DFT results

Compound  Symmetry  System  Functional  Result
rhombohedral Ga4InP5  R3m, #160  -  HSEsol  calculated smallest direct gap 1.960 eV; hole mass (harmonic mean over directions) 0.283 m_e
orthorhombic LiSi2P3  Imm2, #44  strained +0.75% in shear between [001] and [100]  hybrid DFT (HSE06)  calculated smallest direct gap 0.768 eV; energy relative to the unstrained cell 0.175 meV/atom; shear stress 0.361 GPa